Computed values

Q: What does transition-state theory on r2SCAN+rVV10 give for the reaction [C2H3O2]* + Hf(OtBu)4 → OtBu* + [C2H3O2]Hf(OtBu)3* (Hf(OtBu)4 = tetrakis(tert-butoxo)hafnium) at a full inhibitor layer of acetic acid (bound by AcOH → C2H3O2* + ½ H2; 7.6 per nm²), less one molecule per cell, on bare Ru(0001) surface (1.57 nm² slab cell, gas phase at 10 Pa) (remark: not checked against measurements; from a constrained structure, not a true saddle; with estimated vibrations)?
A: The log10 of the prefactor of the reaction from the adsorbed state in s⁻¹ (250 °C) is 11.8 and the log10 of the rate constant of the reaction from the adsorbed state in s⁻¹ (250 °C) is -33.6.

Task: estimate the r2SCAN + T-matrix and Boltzmann transport result for Cr incorporated on the Al sublattice in wurtzite AlN (q = +1, S = 2/2, n_def = 1×10²⁰ cm⁻³, without phonon–carrier scattering, orientational average) (remark: this method missed its lab check on dopants that give free carriers; the defect's scattering is probably a little low; leaves out scattering by the defect's spin or reorientation).
Answer: lattice thermal conductivity at 200 K 346 W/(m K), lattice thermal conductivity at 400 K 154 W/(m K) and lattice thermal conductivity at 600 K 102 W/(m K)